Computed values

According to PBEsol on HSE06 geometries, Ag on Al's site in wurtzite AlN in P63mc (charge -1, spin 1/2, about C3v symmetry, nucleus: Al with 4 N at 1.86 to 1.91 Å, 1.86 Å from the atom with the most spin, mean of 3 alike) has a ²⁷Al CQ of 3.93 MHz and an integrated spin magnetization in the atom's Voronoi volume of 0.002 electrons.
At the PBEsol on HSE06 geometries level, a Cr substitutional on Al in α-Al2O3 in R-3c (charge -1, spin 2, about C1 symmetry, nucleus: Al with 6 O at 1.86 to 1.99 Å, 3.46 Å from the atom with the most spin) shows a ²⁷Al CQ of -3.98 MHz and an integrated spin magnetization in the atom's Voronoi volume of 0.004 electrons.